Calculated properties

## tetragonal Sc3InAlN5 [I4mm]
r²SCAN results
remark: without LO-TO splitting
highest phonon wavenumber at q = 0 (without LO–TO splitting): 793 cm⁻¹

## cubic V2MoCr [Fm-3m]
MACE-MPA-0 (machine-learned potential) results
lowest ω_opt(Γ) (< 0 if imaginary): 244.6 cm⁻¹

## tetragonal Al3PAs2 [I-4m2], +1% biaxial strain in the (001) plane
PBEsol on HSE06 bands with spin–orbit coupling results
electron mobility averaged over all directions at 300 K: 596.5 cm² V⁻¹ s⁻¹
average electron mobility in the strained plane at 300 K: 749.6 cm² V⁻¹ s⁻¹
electron mobility μe normal to the strain plane at 300 K: 290.1 cm² V⁻¹ s⁻¹
isotropically averaged hole mobility (T = 300 K): 205.1 cm² V⁻¹ s⁻¹
μp (∥ strained plane, avg., 300 K): 193.7 cm² V⁻¹ s⁻¹
p-type carrier mobility at 300 K, perpendicular to the plane of applied strain: 227.9 cm² V⁻¹ s⁻¹

## ScCuIn [F-43m]
r²SCAN+rVV10 results
mean atomic volume: 20.2 A^3/atom

## Sc3Hf2ZrP6 [C2/m]
MACE-MPA-0 (machine-learned potential) results
mean atomic volume: 18.1 A^3/atom

## tetragonal Na2AgPO4 [I-42m]
PBEsol results
static dielectric constant ε0: 6.0

## CsGeTeS2 [P1]
WC results
remark: doubtful: it includes the strain energy of another functional's geometry
formation energy: -0.57 eV per atom

## trigonal MgCdZn2O4 [P3m1]
PET-OMat-S+D3(BJ) (machine-learned potential) results
G_Hill: 31.99 GPa
isotropic Young's modulus in the Voigt–Reuss–Hill (VRH) scheme: 87.95 GPa
elastic stiffness coefficient c11: 157.8 GPa
elastic stiffness coefficient c12: 90.50 GPa
elastic stiffness coefficient c13: 94.91 GPa
elastic stiffness coefficient c33: 177.9 GPa

## monoclinic Ga3AlPSb3 [Cm], +1% biaxial strain in the (010) plane
PBEsol results
calculated electronic band gap: 0.00 eV

## cubic K2NbSbO6 [Fm-3m], on the lattice of K2NbBiO6
vdW-DF3-opt1 results
calculated direct gap Eg,dir: 1.490 eV

## tetragonal HfSn2SiO8 [I-4m2]
PBEsol results
remark: without LO-TO splitting
highest phonon wavenumber at q = 0 (without LO–TO splitting): 928 cm⁻¹

## tetragonal BaFeRhP2 [I-4m2]
PET-OMat-S (machine-learned potential) results
lowest ω_opt(Γ) (< 0 if imaginary): 82.17 cm⁻¹

## monoclinic HfTiSe4 [P2/m], +1% biaxial strain in the (100) plane
r²SCAN+D3(BJ) results
calculated electronic band gap: 0.17 eV

## CsRb2KH4 [Cmmm]
HSE06 results
calculated direct gap Eg,dir: 3.615 eV

## rhombohedral CsNa2P [R3m]
SCAN0 results
calculated direct gap Eg,dir: 1.380 eV

## cubic NaAg3TiSe4 [P-43m]
evGW0@r²SCAN results
calculated direct gap Eg,dir: 2.731 eV

## tetragonal RbKCa2P2 [P4mm]
PBEsol results
directionally averaged hole effective mass (harmonic mean): 0.914 m_0
G_Hill: 11.40 GPa
isotropic Young's modulus in the Voigt–Reuss–Hill (VRH) scheme: 29.80 GPa
elastic stiffness coefficient c11: 52.68 GPa
elastic stiffness coefficient c12: 4.94 GPa

## rhombohedral In2ScAlAs4 [R3m]
r²SCAN results
directionally averaged hole effective mass (harmonic mean): 0.309 m_0

## Co2AgGa2 [P-3m1]
PBEsol results
remark: without LO-TO splitting
highest phonon wavenumber at q = 0 (without LO–TO splitting): 289 cm⁻¹

## orthorhombic Ti3S [Cmcm]
HSE06 results
formation energy: -0.93 eV per atom

## wolframite-type InVO4, +1.5% biaxial strain in the (001) plane
r²SCAN results
static dielectric constant ε0: 29.6

## YSbO3 [R3m]
MACE-MPA-0 (machine-learned potential) results
formation energy: -2.58 eV per atom

## HfSn2S6 [R-3], at 2 GPa
r²SCAN+D3(BJ) results
mean atomic volume: 21.8 A^3/atom

## Ru2CoAl3 [P4/mmm]
PBEsol results
lowest ω_opt(Γ) (< 0 if imaginary): 134.3 cm⁻¹